Simulation summary

formula; space group; system; theory; result
monoclinic AlNbO4; -; native niobium interstitial; r2SCAN with HSE06 band edges; "ZPL (e⁻ capture at q = +4) 2.61 eV; relaxation energy for electron capture in charge state +4 0.80 eV; mean phonon energy of the q → q − 1 electron-capture transition with q = +4 66 meV; peak photon energy emitted if electron capture by the +4 charge state is radiative 1.80 eV; PL band width W(300 K) for electron capture by the +4 state 0.58 eV"
Ta2O5; Cm; tungsten replacing tantalum, Wyckoff site 2a, x = 0.48, y = 0, z = 0.45; r2SCAN with HSE06 band edges; zero-phonon energy for hole capture at a centre of charge 0 3.74 eV